DFT results

cobalt monosilicide (#62) / DFT-HSE06 / density of states within about 0.2 eV of the Fermi level: 0.193 states/eV per atom
ZrTiBSe (#187), in the ZrTiCSe lattice / BEEF-vdW / density of states within about 0.2 eV of the Fermi level: 0.511 states/eV per atom
Sr$_{2}$MnO$_{2}$Cl$_{2}$ (#139), ε_[001] = +1.6%, uniaxial / r2SCAN+rVV10 / density of states within about 0.2 eV of the Fermi level: 0.139 states/eV per atom / spin polarisation near the Fermi level: -74.44 % / largest spin moment on one atom: 4.193 μB / energy relative to the unstrained cell: 1.244 meV/atom / uniaxial stress, positive in tension: 1.206 GPa
half-Heusler ScPtSn / DFT (LDA) / density of states within about 0.2 eV of the Fermi level: 0.916 states/eV per atom / mean Fermi velocity: 3.406 10⁵ m/s
Mg$_{5}$Au (#123) / DFT-PBEsol / density of states within about 0.2 eV of the Fermi level: 0.368 states/eV per atom / Drude plasma energy (mean over directions): 7.467 eV / Drude plasma energy (in the basal plane): 7.567 eV / Drude plasma energy (along c): 7.264 eV / resistivity times mean free path, ρλ (mean over directions): 10.02 10⁻¹⁶ Ω m² / resistivity times mean free path, ρλ (in the basal plane): 9.704 10⁻¹⁶ Ω m²
PbSi$_{3}$C$_{3}$Sn (#6) / DFT-r2SCAN / density of states within about 0.2 eV of the Fermi level: 0.285 states/eV per atom
Y$_{4}$GaSi$_{3}$ (#8) / r2SCAN+rVV10 / density of states within about 0.2 eV of the Fermi level: 0.550 states/eV per atom
Rh$_{2}$Cu$_{3}$ (#166), in the Au$_{2}$Cu$_{3}$ lattice / DFT-r2SCAN / density of states within about 0.2 eV of the Fermi level: 0.941 states/eV per atom / spin polarisation near the Fermi level: -67.66 % / largest spin moment on one atom: 1.041 μB / Drude plasma energy (mean over directions): 4.845 eV / Drude plasma energy (in the basal plane): 4.732 eV / Drude plasma energy (along c): 5.062 eV